{"formula": "ilmenite AgSbO3", "sg": "R-3", "xc": "r2SCAN", "formation energy [eV per atom]": -1.13}
{"formula": "AlSi2AsTe6", "sg": "R3", "xc": "r2SCAN", "density [g/cm³]": 5.00, "energy above competing phases [meV/atom]": 7, "cohesive energy [eV/atom]": 3.14}